Computed values

LiBa2BiSe (#194) / r²SCAN / crystallographic density D_x: 5.44 g cm⁻³ / E_hull (compound itself excluded from the hull): 13 meV atom⁻¹ / atomisation energy per atom: 3.66 eV/atom